Simulation summary

HSE06 gives monoclinic MgTi2O10As2 (P21/c, no. 14) a computed band gap of 5.12 eV.

r2SCAN+rVV10 gives SrCu2GeSe4 (P3121) a magnetic moment per atom of 0.00 μ_B/atom.

HSE06 with spin-orbit coupling gives BaMg2N2 (P-3m1) a computed band gap of 1.92 eV.

r2SCAN predicts that rhombohedral Ni14Co19Lu15 (R3m, no. 160) has a magnetic moment per atom of 0.51 μ_B/atom.

r2SCAN predicts that the (11-22) face of hexagonal ordered Zr2W1.5Mo1.5Si (P-6m2, no. 187) has a surface energy per unit area of 2.54 J/m^2.

r2SCAN predicts that the (110) face of tetragonal Al7Ga8ZnCu15PbTe32 (P-4, no. 81) has a surface energy per unit area of 0.32 J/m^2.

r2SCAN+U gives InWO4 (Cmmm) a formation energy of -2.08 eV/atom.

a symmetry test for polarity (on r2SCAN's structure) predicts that tetragonal MoTh2O5 (I4/m, no. 87) has a theoretical polarization switching field of 0 MV/cm.

r2SCAN predicts that tetragonal TlZn7CuNi10Te2 (I4mm, no. 107) (remark: the magnetic order is undecided) has a magnetic moment per atom of 0.00 μ_B/atom.

r2SCAN predicts that orthorhombic TaZrSi3S (Cmcm, no. 63) has a volume per atom of 16.0 Å^3/atom.

r2SCAN gives Ba2HgO3 (R-3m) a formation energy of -2.10 eV/atom.

r2SCAN gives cubic AlIrReTa (F-43m, no. 216) a volume per atom of 15.0 Å^3/atom.

r2SCAN+rVV10 predicts that the (20-21) face of trigonal ScLuSb2 (P-3m1, no. 164) has a surface energy per unit area of 1.18 J/m^2.

r2SCAN gives tetragonal AlYSb (P4/nmm, no. 129) a bulk modulus of 58 GPa.

r2SCAN gives orthorhombic SnCs2O3 (Cmc21, no. 36) a formation energy of -1.68 eV/atom.

r2SCAN gives the (101) face of tetragonal Ga2AuTi (P4/mmm, no. 123) a surface energy per unit area of 1.35 J/m^2.